added Co atom in a-Sc₂O₃, defect charge +2, ensemble average over cells
functional: r2SCAN meta-GGA
remark: a learned potential made the glass
Bader charge of Co at the start of migration: 1.25 e
total magnetic moment in the initial state of migration: 3 Bohr magnetons
dNN(Co) in the initial state of migration: 1.91 Å
deformation energy of the glass, initial site of the hop: 2.86 eV

niobium trialuminide [I4/mmm], cobalt diffusion via vacancies, substituting for Al, as a complex with a vacant Al site
functional: r2SCAN meta-GGA
QB(Co, TS) from Bader charge analysis: -0.56 e
Co magnetic moment at the saddle point: 2.02 Bohr magnetons
V_rel (saddle point): -3.0 Å3
shortest Co-Al interatomic distance at the saddle point: 2.52 Å
shortest Co-Nb interatomic distance at the saddle point: 2.66 Å

added Co atom in a-La₂O₃, defect charge +1, ensemble average over cells
functional: r2SCAN meta-GGA
remark: a learned potential made the glass
Bader charge of Co at the start of migration: 0.54 e
total magnetic moment in the initial state of migration: 2 Bohr magnetons
dNN(Co) in the initial state of migration: 1.77 Å
deformation energy of the glass, initial site of the hop: -0.23 eV